We ran PBEsol on HSE06 geometries on Ga on In's site next to interstitial F in bixbyite In2O3 (space group Ia-3) (charge 0, spin 1/2, on the In site with 6 O at a mean 2.18 Å, about C1 symmetry, nucleus: In with 1 F at 2.14 Å and 6 O at 2.15 to 2.27 Å, 2.24 Å from the atom with the most spin) and found that its CQ(¹¹⁵In) is -96.5 MHz and its spin density integrated over the atom's Voronoi cell is -0.003 electrons.